Computed values

crystal & case & theory & remark & O 1s BE shift (initial state only) vs. mean O BE of the defect-free film [eV] & ΔE_B(O 1s, initial state) with respect to the same site in the defect-free cell [eV] \\
\hline
non-crystalline In-Zn oxide of metal composition In:Zn = 2:1 & O atom (of a hydroxyl; neighbours Zn at 2.06 Å (which has 4 O), In at 2.23 Å (6 O), In at 2.31 Å (6 O); H at 0.980 Å; 0.98 Å from the defect) at interstitial H (charge +1; as a hydroxyl; nearest metals In at 2.6 Å, Zn at 2.6 Å, In at 2.7 Å, In at 3.1 Å and In at 3.2 Å) & DFT-r2SCAN & not checked against measurements; a learned potential made the glass; includes a lasting rearrangement of the glass; without the cell's charged background, about 0.2 eV higher per unit of positive charge; with the core hole its sign may differ & 0.66 & 0.69 \\